Computed values

[GGA-PBEsol] CuO (space group P42/mmc), W substituting for Cu, 1 in 16: density of states within about 0.4 eV of the Fermi level = 0.636 states/eV per atom
[HSE12s] covellite CuS: density of states within about 0.4 eV of the Fermi level = 0.245 states/eV per atom
[AM05] CsCl-type PdCu, rhenium dopant on a palladium site, sublattice concentration 1/16 (remark: doubtful): density of states within about 0.4 eV of the Fermi level = 0.741 states/eV per atom
[GGA-PBEsol] Sr2CaCu2 (space group P4/mbm), neutral Ca vacancy, 30-atom cell: density of states within about 0.4 eV of the Fermi level = 0.634 states/eV per atom
[HISS] Si₅C (space group P2/m), antimony dopant on a silicon site (site 3 of 5), sublattice concentration 1/20: density of states within about 0.4 eV of the Fermi level = 0.068 states/eV per atom
[r²SCAN] VZn₇ intermetallic (space group Fm-3m), neutral zinc-on-vanadium antisite, periodic cell with 32 atoms: density of states within about 0.4 eV of the Fermi level = 0.381 states/eV per atom, spin polarisation near the Fermi level = 4.17 %, largest spin moment on one atom = 1.645 μB
[rMS-RPBEl] uranium rhenium boride UReB₃ (space group P6₃/mmc), scandium dopant on a uranium site, sublattice concentration 1/12 (remark: doubtful): density of states within about 0.4 eV of the Fermi level = 0.631 states/eV per atom
[LDA] titanium sulfide Ti₂S₃ (space group P-31c), neutral titanium vacancy (site 3 of 3), periodic cell with 40 atoms: density of states within about 0.4 eV of the Fermi level = 0.610 states/eV per atom
[r²SCAN] TiVPt₆ intermetallic (space group P4/mmm), tantalum dopant on a vanadium site, sublattice concentration 1/4: density of states within about 0.4 eV of the Fermi level = 0.540 states/eV per atom, spin polarisation near the Fermi level = 40.41 %, net spin moment of the cell = 5.616 μB, largest spin moment on one atom = 1.925 μB
[HSE] RhCo₂Ni₃Al₆ intermetallic (space group Amm2), gallium dopant on a cobalt site (site 2 of 2), sublattice concentration 1/4: density of states within about 0.4 eV of the Fermi level = 0.249 states/eV per atom, spin polarisation near the Fermi level = -5.01 %, net spin moment of the cell = 4.115 μB, largest spin moment on one atom = 1.571 μB
[MS0] PtAg₅ intermetallic (space group P-6m2), gold dopant on a silver site (site 2 of 3), sublattice concentration 1/20 (remark: doubtful): density of states within about 0.4 eV of the Fermi level = 0.352 states/eV per atom
[GGA-PBEsol] Y₂IrAl₃ intermetallic (space group P6₃/mmc): density of states within about 0.4 eV of the Fermi level = 0.596 states/eV per atom
[HSE] Ca2CoC2N2 (space group C2/c), Cu substituting for Co, 1 in 4: density of states within about 0.4 eV of the Fermi level = 0.114 states/eV per atom
[r²SCAN] Ca₄AlSn₃ intermetallic (space group C2/c), sodium dopant on a calcium site, sublattice concentration 1/16 (remark: doubtful): density of states within about 0.4 eV of the Fermi level = 0.223 states/eV per atom
[OFR2] Sc4RuInGa2 (space group R-3m), Zr substituting for Sc (14-fold site), 1 in 16: density of states within about 0.4 eV of the Fermi level = 0.473 states/eV per atom
[GGA-PBEsol] ordered Sn₀.₃₇₅Ge₀.₆₂₅ (space group P-4m2), neutral germanium vacancy (next to 4 Ge), periodic cell with 32 atoms: density of states within about 0.4 eV of the Fermi level = 0.270 states/eV per atom